Simulation summary

According to HSE06, interstitial molybdenum in diamond cubic Si (Fd-3m) (in its lowest form at each charge) has a change in defect formation energy at -1.5% volumetric strain under hydrostatic deformation, charge state +1, Fermi level at the VBM of 48 meV, a change in defect formation energy at +1.5% volumetric strain under hydrostatic deformation, charge state +1, Fermi level at the VBM of -44 meV, a ΔEf at -2% biaxial strain in the (001) plane, lowest-energy defect orientation, q = +1, EF = E_VBM of 177 meV, a ΔEf at +2% biaxial strain in the (001) plane, lowest-energy defect orientation, q = +1, EF = E_VBM of 97 meV, a change in defect formation energy at -1% strain under uniaxial stress along [110] for charge state +1, most favorable orientation, Fermi level at the VBM of 90 meV and a change in defect formation energy at +1% strain under uniaxial stress along [110] for charge state +1, most favorable orientation, Fermi level at the VBM of 19 meV.

At the PBEsol level, indium at a substitutional site in Al (Fm-3m) (remark: this method missed its lab check) shows a change in defect formation energy at -1.5% volumetric strain under hydrostatic deformation of 74 meV, a change in defect formation energy at +1.5% volumetric strain under hydrostatic deformation of -71 meV, a formation energy relative to the unstrained crystal at -2% biaxial strain in the (111) plane of 112 meV, a formation energy relative to the unstrained crystal at +2% biaxial strain in the (111) plane of -105 meV, a formation energy relative to the unstrained crystal at -1% strain under [100] uniaxial stress of 16 meV and a formation energy relative to the unstrained crystal at +1% strain under [100] uniaxial stress of -13 meV.

At the RPBE level, Mn on Ni's site in Ni (Fm-3m) (remark: this method missed its lab check) shows a change in defect formation energy at -1.5% volumetric strain under hydrostatic deformation of 36 meV, a change in defect formation energy at +1.5% volumetric strain under hydrostatic deformation of -36 meV, a formation energy relative to the unstrained crystal at -2% biaxial strain in the (111) plane of 74 meV, a formation energy relative to the unstrained crystal at +2% biaxial strain in the (111) plane of -62 meV, a formation energy relative to the unstrained crystal at -1% strain under [100] uniaxial stress of 7 meV and a formation energy relative to the unstrained crystal at +1% strain under [100] uniaxial stress of -7 meV.

According to HSE06, O on C's site next to O on C's site in 4H-SiC (P63mc) (in its lowest form at each charge) (remark: not checked against measurements) has a change in defect formation energy at -1.5% volumetric strain under hydrostatic deformation, charge state +2, Fermi level at the VBM of 26 meV, a change in defect formation energy at +1.5% volumetric strain under hydrostatic deformation, charge state +2, Fermi level at the VBM of -28 meV, a strain-induced shift in formation energy under -2% in-plane biaxial strain on (001), q = +2, EF = E_VBM of 275 meV, a strain-induced shift in formation energy under +2% in-plane biaxial strain on (001), q = +2, EF = E_VBM of -20 meV, a change in defect formation energy at -1% strain under uniaxial stress along [100] for charge state +2, most favorable orientation, Fermi level at the VBM of 26 meV and a change in defect formation energy at +1% strain under uniaxial stress along [100] for charge state +2, most favorable orientation, Fermi level at the VBM of -137 meV.

At the HSE06 level, an oxygen vacancy in zircon-type HfO4Si (in its lowest form at each charge) (remark: not checked against measurements) shows a formation energy relative to the unstrained crystal at -1.5% hydrostatic volume strain, defect charge 0 of -79 meV, a formation energy relative to the unstrained crystal at +1.5% hydrostatic volume strain, defect charge 0 of 66 meV, a formation enthalpy change of the defect in charge state 0 with -2% equibiaxial strain in the (001) plane of -143 meV, a formation enthalpy change of the defect in charge state 0 with +2% equibiaxial strain in the (001) plane of 52 meV, a change in defect formation energy at -1% strain under uniaxial stress along [100] for charge state 0, most favorable orientation of -35 meV and a change in defect formation energy at +1% strain under uniaxial stress along [100] for charge state 0, most favorable orientation of 15 meV.

At the PBEsol level, substitutional indium on the nickel site in orthorhombic NiSi (Pnma) (remark: not checked against measurements) shows a change in defect formation energy at -1.5% volumetric strain under hydrostatic deformation of 251 meV, a change in defect formation energy at +1.5% volumetric strain under hydrostatic deformation of -244 meV, a formation energy relative to the unstrained crystal at -2% biaxial strain in the (001) plane of 444 meV, a formation energy relative to the unstrained crystal at +2% biaxial strain in the (001) plane of -436 meV, a formation energy relative to the unstrained crystal at -1% strain under [100] uniaxial stress of 45 meV and a formation energy relative to the unstrained crystal at +1% strain under [100] uniaxial stress of -47 meV.

At the HSE06 level, substitutional iron on the aluminum site in 2H-AlN (in its lowest form at each charge) (remark: not checked against measurements) shows a formation energy relative to the unstrained crystal at -1.5% hydrostatic volume strain, defect charge 0 of 55 meV, a formation energy relative to the unstrained crystal at +1.5% hydrostatic volume strain, defect charge 0 of -53 meV, a formation enthalpy change of the defect in charge state 0 with -2% equibiaxial strain in the (001) plane of 102 meV, a formation enthalpy change of the defect in charge state 0 with +2% equibiaxial strain in the (001) plane of -117 meV, a ΔE^f (q = 0, σ ∥ [100], ε = -1%) of 18 meV and a ΔE^f (q = 0, σ ∥ [100], ε = +1%) of -21 meV.

At the HSE06 level, Zn on Sn's site in rutile SnO2 (P42/mnm) (in its lowest form at each charge) (remark: not checked against measurements) shows a change in defect formation energy at -1.5% volumetric strain under hydrostatic deformation, charge state -2, Fermi level at the VBM of 55 meV, a change in defect formation energy at +1.5% volumetric strain under hydrostatic deformation, charge state -2, Fermi level at the VBM of -62 meV, a strain-induced shift in formation energy under -2% in-plane biaxial strain on (001), q = -2, EF = E_VBM of 116 meV, a strain-induced shift in formation energy under +2% in-plane biaxial strain on (001), q = -2, EF = E_VBM of -145 meV, a ΔE^f (q = -2, EF = Ev, σ ∥ [100], ε = -1%) of 17 meV and a ΔE^f (q = -2, EF = Ev, σ ∥ [100], ε = +1%) of -10 meV.

At the PBEsol level, substitutional tungsten on the aluminum site in L12 Al3Sc (remark: not checked against measurements) shows a change in defect formation energy at -1.5% volumetric strain under hydrostatic deformation of 18 meV, a change in defect formation energy at +1.5% volumetric strain under hydrostatic deformation of -16 meV, a formation energy shift under -2% in-plane biaxial strain on (001), energetically preferred orientation of -62 meV, a formation energy shift under +2% in-plane biaxial strain on (001), energetically preferred orientation of -86 meV, a change in defect formation energy at -1% strain under uniaxial stress along [100], most favorable orientation of -13 meV and a change in defect formation energy at +1% strain under uniaxial stress along [100], most favorable orientation of -43 meV.

At the HSE06 level, Al on Zr's site next to interstitial H in monoclinic ZrO2 (P21/c) (in its lowest form at each charge) (remark: not checked against measurements) shows a formation energy relative to the unstrained crystal at -1.5% hydrostatic volume strain, defect charge 0 of -40 meV, a formation energy relative to the unstrained crystal at +1.5% hydrostatic volume strain, defect charge 0 of 42 meV, a formation enthalpy change of the defect in charge state 0 with -2% equibiaxial strain in the (001) plane of -370 meV, a ΔE^f (q = 0, σ ∥ [100], ε = -1%) of -7 meV and a ΔE^f (q = 0, σ ∥ [100], ε = +1%) of 10 meV.

At the HSE06 level, an oxygen vacancy in α-quartz O2Si (P3_221) (in its lowest form at each charge) (remark: not checked against measurements) shows a formation energy relative to the unstrained crystal at -1.5% hydrostatic volume strain, defect charge 0 of -34 meV, a formation energy relative to the unstrained crystal at +1.5% hydrostatic volume strain, defect charge 0 of 36 meV, a formation enthalpy change of the defect in charge state 0 with -2% equibiaxial strain in the (001) plane of -74 meV, a formation enthalpy change of the defect in charge state 0 with +2% equibiaxial strain in the (001) plane of 87 meV, a change in defect formation energy at -1% strain under uniaxial stress along [100] for charge state 0, most favorable orientation of -47 meV and a change in defect formation energy at +1% strain under uniaxial stress along [100] for charge state 0, most favorable orientation of 2 meV.

According to PBEsol, a silver vacancy in 3C-Ag (remark: this method missed its lab check) has a change in defect formation energy at -1.5% volumetric strain under hydrostatic deformation of -62 meV, a change in defect formation energy at +1.5% volumetric strain under hydrostatic deformation of 54 meV, a formation energy relative to the unstrained crystal at -2% biaxial strain in the (111) plane of -104 meV, a formation energy relative to the unstrained crystal at +2% biaxial strain in the (111) plane of 80 meV, a formation energy relative to the unstrained crystal at -1% strain under [100] uniaxial stress of -7 meV and a formation energy relative to the unstrained crystal at +1% strain under [100] uniaxial stress of 5 meV.

At the HSE06 level, C on O's site next to Ti on Hf's site in monoclinic HfO2 (P21/c) (in its lowest form at each charge) (remark: not checked against measurements) shows a change in defect formation energy at -1.5% volumetric strain under hydrostatic deformation, charge state +2, Fermi level at the VBM of -54 meV, a change in defect formation energy at +1.5% volumetric strain under hydrostatic deformation, charge state +2, Fermi level at the VBM of 27 meV, a strain-induced shift in formation energy under -2% in-plane biaxial strain on (001), q = +2, EF = E_VBM of -217 meV, a strain-induced shift in formation energy under +2% in-plane biaxial strain on (001), q = +2, EF = E_VBM of 8 meV, a ΔE^f (q = +2, EF = Ev, σ ∥ [100], ε = -1%) of -11 meV and a ΔE^f (q = +2, EF = Ev, σ ∥ [100], ε = +1%) of 5 meV.

According to HSE06, substitutional gold on the silicon site in β-N4Si3 (P6_3/m) (in its lowest form at each charge) (remark: the spin is unsure; not checked against measurements) has a change in defect formation energy at -1.5% volumetric strain under hydrostatic deformation, charge state -1, Fermi level at the VBM of 252 meV, a change in defect formation energy at +1.5% volumetric strain under hydrostatic deformation, charge state -1, Fermi level at the VBM of -256 meV, a strain-induced shift in formation energy under -2% in-plane biaxial strain on (001), q = -1, EF = E_VBM of 420 meV, a strain-induced shift in formation energy under +2% in-plane biaxial strain on (001), q = -1, EF = E_VBM of -571 meV, a change in defect formation energy at -1% strain under uniaxial stress along [100] for charge state -1, most favorable orientation, Fermi level at the VBM of -16 meV and a change in defect formation energy at +1% strain under uniaxial stress along [100] for charge state -1, most favorable orientation, Fermi level at the VBM of -170 meV.

At the HSE06 level, F on O's site next to a vacancy of O in rutile GeO2 (P42/mnm) (in its lowest form at each charge) (remark: the supercell may bias an open shell's anisotropy; not checked against measurements) shows a formation energy relative to the unstrained crystal at -1.5% hydrostatic volume strain, defect charge 0 of 216 meV, a formation energy relative to the unstrained crystal at +1.5% hydrostatic volume strain, defect charge 0 of -232 meV, a formation enthalpy change of the defect in charge state 0 with -2% equibiaxial strain in the (001) plane of 502 meV, a formation enthalpy change of the defect in charge state 0 with +2% equibiaxial strain in the (001) plane of -590 meV, a change in defect formation energy at -1% strain under uniaxial stress along [100] for charge state 0, most favorable orientation of 72 meV and a change in defect formation energy at +1% strain under uniaxial stress along [100] for charge state 0, most favorable orientation of -82 meV.

At the HSE06 level, substitutional zinc on the copper site in Cu2O (Pn-3m) (in its lowest form at each charge) (remark: not checked against measurements) shows a change in defect formation energy at -1.5% volumetric strain under hydrostatic deformation, charge state +1, Fermi level at the VBM of 32 meV, a change in defect formation energy at +1.5% volumetric strain under hydrostatic deformation, charge state +1, Fermi level at the VBM of -31 meV, a ΔEf at -2% biaxial strain in the (001) plane, lowest-energy defect orientation, q = +1, EF = E_VBM of 68 meV, a ΔEf at +2% biaxial strain in the (001) plane, lowest-energy defect orientation, q = +1, EF = E_VBM of 84 meV, a change in defect formation energy at -1% strain under uniaxial stress along [110] for charge state +1, most favorable orientation, Fermi level at the VBM of 19 meV and a change in defect formation energy at +1% strain under uniaxial stress along [110] for charge state +1, most favorable orientation, Fermi level at the VBM of 10 meV.

According to HSE06, substitutional tin on the indium site adjacent to an indium vacancy in GaInO4Zn (P2/m) (with its cations ordered, in its lowest form at each charge) (remark: the supercell may bias an open shell's anisotropy; not checked against measurements) has a change in defect formation energy at -1.5% volumetric strain under hydrostatic deformation, charge state -1, Fermi level at the VBM of -11 meV, a change in defect formation energy at +1.5% volumetric strain under hydrostatic deformation, charge state -1, Fermi level at the VBM of 0 meV, a strain-induced shift in formation energy under -2% in-plane biaxial strain on (001), q = -1, EF = E_VBM of -185 meV, a strain-induced shift in formation energy under +2% in-plane biaxial strain on (001), q = -1, EF = E_VBM of 68 meV, a ΔE^f (q = -1, EF = Ev, σ ∥ [100], ε = -1%) of -32 meV and a ΔE^f (q = -1, EF = Ev, σ ∥ [100], ε = +1%) of 23 meV.

According to HSE06, substitutional gold on the magnesium site in periclase (MgO) (in its lowest form at each charge) (remark: not checked against measurements) has a change in defect formation energy at -1.5% volumetric strain under hydrostatic deformation, charge state -1, Fermi level at the VBM of 232 meV, a change in defect formation energy at +1.5% volumetric strain under hydrostatic deformation, charge state -1, Fermi level at the VBM of -224 meV, a ΔEf at -2% biaxial strain in the (001) plane, lowest-energy defect orientation, q = -1, EF = E_VBM of 360 meV, a ΔEf at +2% biaxial strain in the (001) plane, lowest-energy defect orientation, q = -1, EF = E_VBM of -466 meV, a change in defect formation energy at -1% strain under uniaxial stress along [110] for charge state -1, most favorable orientation, Fermi level at the VBM of 63 meV and a change in defect formation energy at +1% strain under uniaxial stress along [110] for charge state -1, most favorable orientation, Fermi level at the VBM of -147 meV.

At the PBEsol level, substitutional sulfur on the tantalum site in theta-NTa (P-6m2) (remark: a doubtful electronic state; not checked against measurements) shows a change in defect formation energy at -1.5% volumetric strain under hydrostatic deformation of 40 meV, a change in defect formation energy at +1.5% volumetric strain under hydrostatic deformation of -54 meV, a formation energy relative to the unstrained crystal at -2% biaxial strain in the (001) plane of 63 meV, a formation energy relative to the unstrained crystal at +2% biaxial strain in the (001) plane of -222 meV, a formation energy relative to the unstrained crystal at -1% strain under [100] uniaxial stress of 16 meV and a formation energy relative to the unstrained crystal at +1% strain under [100] uniaxial stress of -36 meV.

According to HSE06, substitutional silicon on the indium site adjacent to the oxygen self-interstitial in bixbyite In2O3 (in its lowest form at each charge) (remark: the supercell may bias an open shell's anisotropy; not checked against measurements) has a change in defect formation energy at -1.5% volumetric strain under hydrostatic deformation, charge state +2, Fermi level at the VBM of -43 meV, a change in defect formation energy at +1.5% volumetric strain under hydrostatic deformation, charge state +2, Fermi level at the VBM of 29 meV, a ΔEf at -2% biaxial strain in the (001) plane, lowest-energy defect orientation, q = +2, EF = E_VBM of -63 meV, a ΔEf at +2% biaxial strain in the (001) plane, lowest-energy defect orientation, q = +2, EF = E_VBM of 16 meV, a change in defect formation energy at -1% strain under uniaxial stress along [110] for charge state +2, most favorable orientation, Fermi level at the VBM of -88 meV and a change in defect formation energy at +1% strain under uniaxial stress along [110] for charge state +2, most favorable orientation, Fermi level at the VBM of -82 meV.

At the PBEsol level, substitutional phosphorus on the copper site in C16 Al2Cu (remark: not checked against measurements) shows a change in defect formation energy at -1.5% volumetric strain under hydrostatic deformation of 38 meV, a change in defect formation energy at +1.5% volumetric strain under hydrostatic deformation of -38 meV, a formation energy relative to the unstrained crystal at -2% biaxial strain in the (001) plane of -5 meV, a formation energy relative to the unstrained crystal at +2% biaxial strain in the (001) plane of 47 meV, a formation energy relative to the unstrained crystal at -1% strain under [100] uniaxial stress of -4 meV and a formation energy relative to the unstrained crystal at +1% strain under [100] uniaxial stress of 12 meV.

According to HSE06, a silicon-vacancy complex in C (Fd-3m) (in its lowest form at each charge) has a change in defect formation energy at -1.5% volumetric strain under hydrostatic deformation, charge state -1, Fermi level at the VBM of 132 meV, a change in defect formation energy at +1.5% volumetric strain under hydrostatic deformation, charge state -1, Fermi level at the VBM of -135 meV, a ΔEf at -2% biaxial strain in the (001) plane, lowest-energy defect orientation, q = -1, EF = E_VBM of 33 meV, a ΔEf at +2% biaxial strain in the (001) plane, lowest-energy defect orientation, q = -1, EF = E_VBM of -674 meV, a change in defect formation energy at -1% strain under uniaxial stress along [110] for charge state -1, most favorable orientation, Fermi level at the VBM of -140 meV and a change in defect formation energy at +1% strain under uniaxial stress along [110] for charge state -1, most favorable orientation, Fermi level at the VBM of -327 meV.

According to HSE06, an oxygen–zinc divacancy in B4 OZn (in its lowest form at each charge) (remark: not checked against measurements) has a change in defect formation energy at -1.5% volumetric strain under hydrostatic deformation, charge state +1, Fermi level at the VBM of 143 meV, a change in defect formation energy at +1.5% volumetric strain under hydrostatic deformation, charge state +1, Fermi level at the VBM of -164 meV, a strain-induced shift in formation energy under -2% in-plane biaxial strain on (001), q = +1, EF = E_VBM of 193 meV, a strain-induced shift in formation energy under +2% in-plane biaxial strain on (001), q = +1, EF = E_VBM of -325 meV, a change in defect formation energy at -1% strain under uniaxial stress along [100] for charge state +1, most favorable orientation, Fermi level at the VBM of 40 meV and a change in defect formation energy at +1% strain under uniaxial stress along [100] for charge state +1, most favorable orientation, Fermi level at the VBM of -33 meV.

According to HSE06, substitutional carbon on the oxygen site adjacent to substitutional titanium on the gallium site in beta-Ga2O3 (C2/m) (in its lowest form at each charge) (remark: not checked against measurements) has a change in defect formation energy at -1.5% volumetric strain under hydrostatic deformation, charge state +1, Fermi level at the VBM of 96 meV, a change in defect formation energy at +1.5% volumetric strain under hydrostatic deformation, charge state +1, Fermi level at the VBM of -94 meV, a strain-induced shift in formation energy under -2% in-plane biaxial strain on (001), q = +1, EF = E_VBM of 478 meV, a strain-induced shift in formation energy under +2% in-plane biaxial strain on (001), q = +1, EF = E_VBM of -347 meV, a ΔE^f (q = +1, EF = Ev, σ ∥ [100], ε = -1%) of 105 meV and a ΔE^f (q = +1, EF = Ev, σ ∥ [100], ε = +1%) of -98 meV.